First-principles data

Calculations on Si3C2Ge (P3m1) (at 1.5 GPa) with PBEsol (remark: doubtful: the cell's symmetry or starting geometry may have kept it from a lower structure) yield a shortest bond length from Si to its first coordination sphere of 1.867 Å.
Calculations on SrCrMnO4 (Pmmn) with r2SCAN yield a maximum local spin moment of 3.710 Bohr magnetons.